Calculated properties

1. HfZrO4 [P21], Au interstitial defect, ordered alloy: HSE06 (remark: a lower state may be missing; spin-orbit coupling matters here, and is left out; the carriers may be the host's own; less sure for a partly filled d or f shell; a charge may not be stable; the host's gap may be too narrow; this method missed its lab check) (4+/3+) charge transition level above the VBM 0.29 eV, (4+/3+) charge transition level below the CBM 5.44 eV
2. Mg3CdTe4 [P-43m], Ta substitutional on Cd, ordered alloy: r2SCAN+rVV10 with HSE06 band edges (remark: spin-orbit coupling matters here, and is left out; less sure for a partly filled d or f shell; a charge may not be stable; an unsure finite-size correction; the host's gap may be too narrow) (3+/2+) charge transition level above the VBM 0.23 eV, (3+/2+) charge transition level below the CBM 2.53 eV
3. 4H-SiC [P63mc], Al on Si's site next to a vacancy of C, on the hexagonal site of C and the quasi-cubic site of Si, net spin 1 μB at charge 0 and 0 μB at charge -1: DD-r2SCAN (remark: the spin is unsure) (0/−) charge transition level above the VBM 2.66 eV, (0/−) charge transition level below the CBM 0.84 eV
4. α-Al2O3, complex of a Mg substitutional on Al and a Mg substitutional on Al, lowest-energy configuration for each charge state: HSE06 (remark: not checked against measurements) (0/−) charge transition level above the VBM 0.86 eV, pressure coefficient of ε(0/-1) − EV -2 meV/GPa, d[EC − ε(0/-1)]/dP 53 meV/GPa
5. rhombohedral BaTiO3, Mo interstitial defect: DD-RSH-CAM (remark: a lower state may be missing; less sure for a partly filled d or f shell; an unsure finite-size correction; a charge may not be stable; the guest may have taken a host atom's site; this method missed its lab check) (6+/5+) charge transition level above the VBM 2.49 eV, (6+/5+) charge transition level below the CBM 2.70 eV
6. monoclinic HfO2, Ag substitutional on Hf: DD-RSH-CAM (remark: less sure for a partly filled d or f shell) (+/−) charge transition level above the VBM 2.04 eV, (+/−) charge transition level below the CBM 4.81 eV
7. galena (PbS), Hf substitutional on Pb: DD-RSH-CAM + a hydrogenic model with r2SCAN's band mass (remark: spin-orbit coupling matters here, and is left out; less sure for a partly filled d or f shell; this method missed its lab check) (2+/+) charge transition level above the VBM 0.59 eV, (2+/+) charge transition level below the CBM 0.00 eV, (+/0) charge transition level above the VBM 0.59 eV, (+/0) charge transition level below the CBM 0.00 eV
8. zinc-blende BP [F-43m], Ir substitutional on B: HSE06 (remark: spin-orbit coupling matters here, and is left out; less sure for a partly filled d or f shell; a charge may not be stable) (2+/+) charge transition level above the VBM 0.28 eV, (2+/+) charge transition level below the CBM 1.68 eV
9. zinc-blende GaP [F-43m], Ag on Ga's site, in its lowest form at each charge: HSE06 (remark: not checked against measurements) (−/2−) charge transition level above the VBM 0.82 eV, pressure coefficient of ε(-1/-2) − EV 5 meV/GPa, d[EC − ε(-1/-2)]/dP -25 meV/GPa
10. β-Si3N4 [P63/m], Ge on Si's site next to interstitial H, net spin 1 μB at charge -2 and 0 μB at charge -3, in a metastable form at charge -2: DD-r2SCAN (remark: it has rearranged away from the named sites; one charge is never the lowest (negative U); the pair isn't bound at some charges) (2−/3−) charge transition level above the VBM 5.22 eV, (2−/3−) charge transition level below the CBM 1.73 eV
11. InAl3P4 [P-43m], Cd on Al's site, an ordered alloy: r2SCAN with HSE06 band edges + a polaron self-interaction correction (remark: may be too deep; the host's gap may be too narrow; this method missed its lab check) (0/−) charge transition level above the VBM 0.40 eV, (0/−) charge transition level below the CBM 2.00 eV
12. zinc-blende GaAs, Rh substitutional on Ga, M_tot = 1 μ_B at q = +1, M_tot = 2 μ_B at q = 0: HSE06 (remark: the spin is unsure) (+/0) charge transition level above the VBM 0.37 eV, (+/0) charge transition level below the CBM 0.98 eV
13. Ge4Se3S [P-1], Na substitutional on Ge, ordered alloy, Wyckoff 2i, site coordination 1 S + 2 Se, d_avg = 2.53 Å: HSE06 + a hydrogenic model with r2SCAN's band mass (remark: not checked against measurements) (0/−) charge transition level above the VBM 0.04 eV, (0/−) charge transition level below the CBM 1.42 eV
14. bixbyite In2O3 [Ia-3], interstitial N, net spin 2 μB at charge +1 and 1 μB at charge 0: r²SCAN (remark: this method missed its lab check) (+/0) charge transition level above the VBM 1.53 eV, (+/0) charge transition level below the CBM 0.14 eV
15. Aurivillius-phase SrBi2Ta2O9 [Cmc21], Ag substitutional on Bi: HSE06 (remark: less sure for a partly filled d or f shell; the host's gap is unsure) (3+/2+) charge transition level above the VBM 0.93 eV, (3+/2+) charge transition level below the CBM 2.83 eV, (2+/0) charge transition level above the VBM 0.99 eV, (2+/0) charge transition level below the CBM 2.77 eV, (0/2−) charge transition level above the VBM 1.41 eV, (0/2−) charge transition level below the CBM 2.34 eV
16. bixbyite Y2O3, Mn interstitial defect: HSE06 (remark: a lower state may be missing; less sure for a partly filled d or f shell; a charge may not be stable; the host's gap may be too narrow; this method missed its lab check) (+/0) charge transition level above the VBM 4.86 eV, (+/0) charge transition level below the CBM 0.80 eV, (0/−) charge transition level above the VBM 5.09 eV, (0/−) charge transition level below the CBM 0.56 eV
17. wurtzite GaN [P63mc], Al on Ga's site next to a vacancy of Ga, net spin 2 μB at charge +1 and 3 μB at charge 0, in a metastable form at charge +1: HSE06 (remark: may be a broken-symmetry spin state; the spin is unsure) (+/0) charge transition level above the VBM 0.69 eV, (+/0) charge transition level below the CBM 2.52 eV
18. zinc-blende ZnS [F-43m], Si substitutional on Zn: HSE06 (remark: the host's gap may be too narrow) (2+/0) charge transition level above the VBM 2.39 eV, (2+/0) charge transition level below the CBM 0.98 eV
19. Cl adatom adsorbed above the outer Se atomic plane of free-standing monolayer Janus 2H-WSSe: dielectric-dependent range-separated hybrid r2SCAN (remark: depends on the cell's size; a charge is only barely stable; such values missed their lab check) (+/0) charge transition level above the VBM 0.02 eV, (+/0) charge transition level below the CBM 2.74 eV, ε(+1/0) − E_vac -6.09 eV
20. CdI2-type HfS2, N interstitial defect: DD-RSH-CAM (remark: a lower state may be missing; a charge may not be stable; this method missed its lab check) (+/0) charge transition level above the VBM 0.32 eV, (+/0) charge transition level below the CBM 1.74 eV, (0/−) charge transition level above the VBM 0.49 eV, (0/−) charge transition level below the CBM 1.57 eV
21. β-Ga2O3 [C2/m], complex of a Cl substitutional on O and a Be substitutional on Ga, lowest-energy configuration for each charge state: HSE06 (remark: the spin is unsure; not checked against measurements) (2+/+) charge transition level above the VBM 0.34 eV, pressure coefficient of ε(+2/+1) − EV 1 meV/GPa, d[EC − ε(+2/+1)]/dP 46 meV/GPa
22. zinc-blende SiGe, complex of a Ge vacancy and a P substitutional on Si, chemically ordered alloy, total spin moment of 0 μ_B in the -1 charge state and 1 μ_B in the -2 charge state: HSE06 (remark: the same atoms are lower as another defect) (−/2−) charge transition level above the VBM 1.04 eV, (−/2−) charge transition level below the CBM 0.05 eV
23. Ge_i in amorphous TiO2, average of the lowest-energy sites of the cells: PBEsol on r2SCAN geometries (remark: not checked against measurements; a learned potential made the glass; a charge between them is left out, as it didn't stay on the guest) (4+/2+) charge transition level above the VBM 2.06 eV
24. cubic La2O3, In substitutional on La, substitutional site 8a, coordination number 6 with O ligands, mean bond length at the site 2.45 Å: HSE06 (remark: r2SCAN misplaces the host's 4f levels; the host's gap may be too narrow) (0/2−) charge transition level above the VBM 3.81 eV, (0/2−) charge transition level below the CBM 1.13 eV
25. adatom of vanadium on free-standing monolayer 2H-MoS2: r2SCAN+rVV10 with spin–orbit coupling (remark: such values missed their lab check) (2+/+) charge transition level above the VBM -0.27 eV, (2+/+) charge transition level below the CBM 2.00 eV, ε(+2/+1) − E_vac -6.40 eV, (+/0) charge transition level above the VBM 0.87 eV, (+/0) charge transition level below the CBM 0.86 eV, ε(+1/0) − E_vac -5.26 eV
26. ScAl7N8 [Cm], Ar interstitial defect, ordered alloy: G0W0@r2SCAN + r2SCAN relaxation energies (remark: the carriers may be the host's own; a lower state may be missing; the guest may have taken a host atom's site; a charge may not be stable; the host's gap may be too narrow; not converged with the cell's size; not checked against measurements) (2+/+) charge transition level above the VBM 2.10 eV
27. rutile MgF2, Au substitutional on Mg: G0W0@r2SCAN + r2SCAN relaxation energies (remark: spin-orbit coupling matters here, and is left out; less sure for a partly filled d or f shell; the host's gap may be too narrow; not converged with the cell's size; not checked against measurements) (0/−) charge transition level above the VBM 7.38 eV
28. a vacancy of B beside O on N's site in free-standing monolayer h-BN: dielectric-dependent range-separated hybrid r2SCAN (remark: such values missed their lab check) (0/−) charge transition level above the VBM 4.28 eV, ε(0/-1) − E_vac -3.56 eV
29. baddeleyite (ZrO2), C interstitial defect, spin-polarized, total moment 1 μB at charge state +3 and 0 μB at charge state +2, not the lowest-energy structure but a metastable one at charge state +2: HISS (remark: one charge is never the lowest (negative U); this method missed its lab check) (3+/2+) charge transition level above the VBM 3.19 eV, (3+/2+) charge transition level below the CBM 2.94 eV
30. Al7BN8 [Cm], Si interstitial defect, ordered alloy: DD-RSH-CAM (remark: a lower state may be missing; the guest may have taken a host atom's site; not converged with the cell's size; this method missed its lab check) (4+/2+) charge transition level above the VBM 2.64 eV, (4+/2+) charge transition level below the CBM 3.26 eV
31. BiSbTe3 [P2/m], Nb on Bi's site, an ordered alloy: HSE06 (remark: an unsure finite-size correction; spin-orbit coupling matters here, and is left out; less sure for a partly filled d or f shell; a charge may not be stable; this method missed its lab check) (2+/+) charge transition level above the VBM 0.13 eV, (2+/+) charge transition level below the CBM 0.50 eV, (+/0) charge transition level above the VBM 0.27 eV, (+/0) charge transition level below the CBM 0.36 eV, (0/−) charge transition level above the VBM 0.52 eV, (0/−) charge transition level below the CBM 0.11 eV
32. InAlP2 [P-4m2], Na interstitial defect: HSE06 + a hydrogenic model with r2SCAN's band mass (remark: a lower state may be missing; this method missed its lab check) (+/0) charge transition level above the VBM 2.22 eV, (+/0) charge transition level below the CBM 0.05 eV